Calculated properties

- Zn6CdMgO8 (space group Cm), +1% biaxial strain in the (001) plane: DFT (PBEsol) unit-cell parameter a 10.64 Å, cell parameter along the b axis 6.620 Å, cell parameter along the c axis 7.724 Å, density 5.512 g cm⁻³, mean nearest-neighbor separation 1.982 Å, shortest Cd–neighbor distance in the first coordination shell 2.146 Å